First-principles data

Within r2SCAN ΔSCF on r2SCAN+rVV10 geometries, a surface Co atom (bonded to 9 Co, and to Br of the adsorbate; level with the adsorbate-free surface's top heavy atom; one of 8 alike) beside reacted SiBr4 (split into BrSi (on Co) and 3 × Br (on Co)) on bare Co(0001) (coverage 1.19 per nm²) (remark: its lab check passed, but had no case like this; other products may be lower; about the mean of a spin-split line) is found to have an E_B(Co 2p3/2) − E_B(substrate Co 2p3/2) of -0.15 eV, an initial-state part of BE(Co 2p3/2) − BE(substrate Co 2p3/2) of -0.15 eV and a core-hole screening contribution to the Co 2p3/2 BE shift relative to the substrate signal of 0.00 eV.